Computed values

Calculations on platinum disulfide (space group P-3m1, trigonal) (carriers: electrons) with PBEsol, with HSE06's band energies (remark: not converged) yield a c-axis electron mobility (tetragonal, trigonal or hexagonal) of 350 cm²/(V s).
With PBEsol, with HSE06's band energies, we obtain for ZnAl2SnAs4 (space group I-42m, tetragonal) (remark: not converged) a c-axis electron mobility (tetragonal, trigonal or hexagonal) of 1200 cm²/(V s).